With HSE06 on r²SCAN geometries, we obtain for a Ga atom (bonded to 4 O and 1 H; to 5 O without the defect; 1.82 Å from the defect) at an O vacancy holding one H (charge +1; as H on metal; the missing O was bonded to 1 In, 1 Ga and 1 Zn; nearest metals Ga at 1.8 Å, Zn at 1.9 Å, In at 2.2 Å, Zn at 3.2 Å and Ga at 3.2 Å) in amorphous InGaZnO4 (cooled at 270 K/ps) (remark: such values missed their lab check; a learned potential made the glass) a C_Q(⁷¹Ga) of -17.9 MHz.
Calculations on a Ga atom (bonded to 5 O; 2.44 Å from the defect) at interstitial H (charge -1; as a hydroxyl; nearest metals Ga at 2.4 Å, Ga at 2.4 Å, Ga at 2.5 Å, In at 2.7 Å and In at 2.9 Å) in amorphous oxide with a metal composition of In:Ga:Zn = 1:4:1 with LAK on r²SCAN geometries (remark: such values missed their lab check; a learned potential made the glass; metals trap two of the electrons, and in HSE06 such forms are almost never as stable as charge +1; includes a lasting rearrangement of the glass) yield a C_Q(⁷¹Ga) of 22.8 MHz.
Calculations on a Ga atom (bonded to 4 O; 2.93 Å from the defect) at an O vacancy holding one H (charge +1; as H on metal; the missing O was bonded to 1 In, 1 Ga and 2 Zn; nearest metals Zn at 1.9 Å, Zn at 1.9 Å, In at 2.3 Å, Ga at 2.9 Å and Ga at 3.6 Å) in amorphous oxide with a metal composition of In:Ga:Zn = 1:1:2 with HSE06 on r²SCAN geometries (remark: such values missed their lab check; a learned potential made the glass) yield a C_Q(⁷¹Ga) of 33.3 MHz.
Calculations on a Ga atom (bonded to 4 O; 3.60 Å from the defect) at an O vacancy holding one H (charge +1; as H on metal; the missing O was bonded to 1 In and 3 Zn; nearest metals Zn at 1.7 Å, Zn at 1.9 Å, In at 2.2 Å, Zn at 2.5 Å and Ga at 3.6 Å) in amorphous oxide with a metal composition of In:Ga:Zn = 1:1:4 with LAK on r²SCAN geometries (remark: such values missed their lab check; a learned potential made the glass; the sign means little, as η is near 1) yield a C_Q(⁷¹Ga) of 11.0 MHz.
With DFT-r2SCAN, we obtain for a Ga atom (bonded to 4 O; 3.96 Å from the defect) at an O vacancy (charge 0; the missing O was bonded to 3 Ga; nearest metals Ga at 1.4 Å, Ga at 1.5 Å, Ga at 2.1 Å, Ga at 3.2 Å and Ga at 3.3 Å) in gallium zinc oxide (amorphous, 5 Ga per 1 Zn) (remark: such values missed their lab check; a learned potential made the glass) a C_Q(⁷¹Ga) of -9.1 MHz and a η (EFG) of 0.86.
Calculations on a Ga atom (bonded to 4 O; 3.94 Å from the defect) at an O vacancy holding one H (charge -1; as H on metal; the missing O was bonded to 1 In and 2 Ga; nearest metals Ga at 1.8 Å, Ga at 2.0 Å, Ga at 2.8 Å, In at 3.0 Å and Zn at 3.3 Å) in amorphous In-Ga-Zn oxide (In:Ga:Zn = 1:3:2) with HSE06 on r²SCAN geometries (remark: such values missed their lab check; a learned potential made the glass; metals trap two of the electrons, and in HSE06 such forms are almost never as stable as charge +1; includes a lasting rearrangement of the glass) yield a C_Q(⁷¹Ga) of 6.6 MHz.
Calculations on a Ga atom (bonded to 4 O; 2.75 Å from the defect) at interstitial H (charge -1; as H on metal; nearest metals In at 1.9 Å, In at 2.0 Å, Ga at 2.8 Å, Ga at 3.2 Å and In at 3.4 Å) in indium gallium oxide (amorphous, 3 In per 1 Ga) with DFT-r2SCAN (remark: such values missed their lab check; a learned potential made the glass; usually not the lowest form at this charge) yield a C_Q(⁷¹Ga) of 14.4 MHz and a η (EFG) of 0.82.
Calculations on a Ga atom (bonded to 5 O; 3.85 Å from the defect) at interstitial H (charge +1; as a hydroxyl; nearest metals Zn at 2.4 Å, Zn at 2.5 Å, Zn at 2.5 Å, Zn at 2.6 Å and Ga at 2.8 Å) in amorphous oxide with a metal composition of In:Ga:Zn = 1:3:6 with HSE06 on r²SCAN geometries (remark: such values missed their lab check; a learned potential made the glass; the sign means little, as η is near 1) yield a C_Q(⁷¹Ga) of -19.2 MHz.
With DFT-r2SCAN, we obtain for a Ga atom (bonded to 4 O at 1.81 to 1.89 Å) in amorphous oxide with a metal composition of In:Ga:Zn = 2:1:2 (defect-free quenched configuration #4) (remark: such values missed their lab check; a learned potential made the glass) a C_Q(⁷¹Ga) of -7.9 MHz and a η (EFG) of 0.58.
With LAK on r²SCAN geometries, we obtain for a Ga atom (bonded to 5 O; 3.82 Å from the defect) at interstitial H (charge -1; as a hydroxyl; nearest metals Zn at 2.4 Å, Ga at 2.5 Å, In at 2.5 Å, In at 3.0 Å and Ga at 3.2 Å) in amorphous In-Ga-Zn oxide (In:Ga:Zn = 2:2:1) (remark: such values missed their lab check; a learned potential made the glass; it may ionize in a larger cell; metals trap two of the electrons, and in HSE06 such forms are almost never as stable as charge +1) a C_Q(⁷¹Ga) of -9.8 MHz.
Calculations on a Ga atom (bonded to 4 O; 3.73 Å from the defect) at an O vacancy (charge +2; the missing O was bonded to 4 In; nearest metals In at 2.1 Å, In at 2.2 Å, In at 2.5 Å, In at 2.7 Å and Ga at 3.7 Å) in indium gallium oxide (amorphous, 1 In per 1 Ga) with LAK on r²SCAN geometries (remark: such values missed their lab check; a learned potential made the glass) yield a C_Q(⁷¹Ga) of -6.9 MHz.
With r²SCAN with semicore states, we obtain for a Ga atom (bonded to 4 O at 1.83 to 1.90 Å) (the higher in coupling of 2 such) in amorphous oxide with a metal composition of In:Ga:Zn = 3:1:2 (defect-free quenched configuration #7) (remark: such values missed their lab check; a learned potential made the glass) a C_Q(⁷¹Ga) of 20.4 MHz.
Calculations on a Ga atom (bonded to 4 O; 3.44 Å from the defect) at an O vacancy (charge +2; the missing O was bonded to 3 In and 1 Ga; nearest metals In at 2.1 Å, Ga at 2.1 Å, In at 2.4 Å, In at 2.7 Å and Ga at 3.1 Å) in indium gallium oxide (amorphous, 2 In per 1 Ga) with DFT-r2SCAN (remark: such values missed their lab check; a learned potential made the glass) yield a C_Q(⁷¹Ga) of 28.2 MHz and a η (EFG) of 0.10.
Calculations on a Ga atom (bonded to 4 O; 3.41 Å from the defect) at an O vacancy (charge +2; the missing O was bonded to 3 Ga; nearest metals Ga at 2.5 Å, Ga at 2.7 Å, Ga at 3.3 Å, Zn at 3.3 Å and Zn at 3.4 Å) in amorphous oxide with a metal composition of In:Ga:Zn = 1:2:1 with HSE06 on r²SCAN geometries (remark: such values missed their lab check; a learned potential made the glass; includes a lasting rearrangement of the glass) yield a C_Q(⁷¹Ga) of -22.7 MHz.
Calculations on a Ga atom (bonded to 4 O; 3.84 Å from the defect) at an O vacancy holding one H (charge -1; as H on metal; the missing O was bonded to 3 Ga; nearest metals Ga at 1.8 Å, Ga at 1.9 Å, Ga at 2.4 Å, Ga at 3.3 Å and Ga at 3.6 Å) in amorphous Ga2O3 (a-Ga2O3) with DFT-r2SCAN (remark: such values missed their lab check; a learned potential made the glass; metals trap two of the electrons, and in HSE06 such forms are almost never as stable as charge +1) yield a C_Q(⁷¹Ga) of 9.4 MHz and a η (EFG) of 0.66.
Calculations on a Ga atom (bonded to 5 O at 1.82 to 2.32 Å) in gallium zinc oxide (amorphous, 1 Ga per 1 Zn) (defect-free quenched configuration #1) with HSE06 on r²SCAN geometries (remark: such values missed their lab check; a learned potential made the glass) yield a C_Q(⁷¹Ga) of -27.0 MHz.
With LAK on r²SCAN geometries, we obtain for a Ga atom (bonded to 5 O; 3.80 Å from the defect) at interstitial H (charge -1; as a hydroxyl; nearest metals Ga at 2.4 Å, In at 2.7 Å, In at 2.9 Å, Zn at 2.9 Å and In at 3.1 Å) in amorphous In-Ga-Zn oxide (In:Ga:Zn = 2:1:1) (remark: such values missed their lab check; a learned potential made the glass; the structure isn't a minimum in HSE06; it may ionize in a larger cell; metals trap two of the electrons, and in HSE06 such forms are almost never as stable as charge +1; includes a lasting rearrangement of the glass) a C_Q(⁷¹Ga) of 22.8 MHz.
With DFT-r2SCAN, we obtain for a Ga atom (bonded to 4 O; to 5 O without the defect; 2.11 Å from the defect) at an O vacancy (charge +2; the missing O was bonded to 1 In and 2 Ga; nearest metals Ga at 2.1 Å, In at 2.1 Å, Ga at 2.2 Å, Ga at 2.6 Å and Ga at 3.4 Å) in indium gallium oxide (amorphous, 1 In per 2 Ga) (remark: such values missed their lab check; a learned potential made the glass; includes a lasting rearrangement of the glass) a C_Q(⁷¹Ga) of 21.1 MHz and a η (EFG) of 0.36.
Calculations on a Ga atom (neighbours O at 1.83, 1.84 and 1.87 Å; H at 1.64 Å; nearest metal Ga at 3.18 Å; 1.64 Å from the defect) at an O vacancy holding one H (charge +1; as H on metal; the missing O was bonded to 2 In and 2 Ga; nearest metals Ga at 1.8 Å, Ga at 2.1 Å, In at 2.5 Å, In at 2.5 Å and Zn at 3.2 Å) in amorphous In-Ga-Zn oxide (In:Ga:Zn = 4:2:3) with HSE06 on r²SCAN geometries (remark: such values missed their lab check; a learned potential made the glass) yield a C_Q(⁷¹Ga) of 22.6 MHz and a η (EFG) of 0.46.
Calculations on a Ga atom (with a share of the trapped electrons; neighbours O at 1.85, 1.87 and 1.98 Å; nearest metal In at 2.67 Å; 4.91 Å from the defect) at an O vacancy holding one H (charge -1; as H on metal; the missing O was bonded to 3 In and 1 Ga; nearest metals Ga at 1.7 Å, In at 2.4 Å, In at 2.6 Å, In at 2.9 Å and In at 3.4 Å) in amorphous In-Ga-Zn oxide (In:Ga:Zn = 3:1:1) with LAK on r²SCAN geometries (remark: such values missed their lab check; a learned potential made the glass; it may ionize in a larger cell; metals trap two of the electrons, and in HSE06 such forms are almost never as stable as charge +1; includes a lasting rearrangement of the glass; the sign means little, as η is near 1) yield a C_Q(⁷¹Ga) of -19.7 MHz and a η (EFG) of 0.94.